Simulation summary

ScSbS₃ (#11)
functional: r2SCAN+D3(BJ)
lattice constant a: 6.798 Å
b: 3.742 Å
unit-cell parameter c: 9.068 Å
D_calc: 3.784 g/cm³
mean NN distance: 2.545 Å
conventional unit cell angle β: 90.51 °